Simulation summary

HSE06 predicts that BaCaZrTiO6 [F-43m] (on the lattice of BaSrZrTiO6) has a computed direct band gap of 3.871 eV.